An O atom (neighbours Zn at 1.93 Å (which has 4 O), Zn at 1.97 Å (4 O), Zn at 2.10 Å (4 O), In at 2.10 Å (5 O); 2.32 Å from the defect) at an O vacancy holding one H (charge -1; as H on metal; the missing O was bonded to 1 Ga and 3 Zn; nearest metals Zn at 1.8 Å, Zn at 1.9 Å, Zn at 2.0 Å, Ga at 3.0 Å and In at 3.3 Å) in amorphous InGaZnO4 was studied in DFT-r2SCAN (remark: such values missed their lab check; a learned potential made the glass; it may ionize in a larger cell; metals trap two of the electrons, and in HSE06 such forms are almost never as stable as charge +1; the sign means little, as η is near 1), where its C_Q(¹⁷O) equals 2.40 MHz and its electric field gradient asymmetry parameter equals 1.